Simulation summary

crystal & system & theory & remark & mean H-C ICOHP for added H bonded to 1 C [eV] & ICOBI_avg (H–C) for added H with 1 H–C bonds \\
\hline
monolayer-H-terminated 4H-SiC(000-1), one H per surface C atom, after adsorbing 4.1 H per nm² & 0.98 nm² supercell & r2SCAN+rVV10 & a rebuilt layer, which a real surface needn't reach; from a provisional projection; on the hexagonally stacked one of this polytype's two terraces & -9.13 & 0.88 \\